Calculated properties

Formula, System, Functional, Remark, Result
"amorphous antimony-tellurium-selenium (28 at.% Sb, 10 at.% Te and 62 at.% Se)", -, r²SCAN+rVV10, a learned potential made the glass, density ρ 5.13 g cm⁻³
a-Ga2O3, Mg at the Ga position, HSE06 hybrid DFT, this method failed its lab check; a learned potential made the glass, σ of ε(0/-1) − E_VBM over sites 0.09 eV
amorphous In51Si28Ga21 oxide, -, r2SCAN meta-GGA, a learned potential made the glass, static dielectric constant 10.939
"amorphous arsenic-selenium-sulfur (33 at.% As, 43 at.% Se and 24 at.% S)", -, r²SCAN+rVV10, a learned potential made the glass, density ρ 3.897 g cm⁻³; Young modulus 12.998 GPa; ⟨CN⟩ 2.330; average bond length 2.359 Å; formation energy -0.027 eV per atom